Simulation summary

## (-111)-oriented monoclinic HfO$_2$ after surface hydroxylation (2.3 × 10¹⁴ terminal and 2.3 × 10¹⁴ bridging OH groups/cm²), surface Hf atom (bonded to 6 O, and to N of the adsorbate; 1.8 Å below the adsorbate-free surface's top heavy atom; one of 2 alike) beside reacted Sn(NMe2)4 (turned into C8H25N4Sn (with H from the slab, on Hf and O)), 0.76 nm⁻² coverage
r2SCAN on r2SCAN+rVV10 geometries results
remark: other products may be lower
Bader atomic charge q(Hf) in the electronic ground state: 2.64 e
Bader charge on Hf in the core-hole state, including the charge of the hole: 2.76 e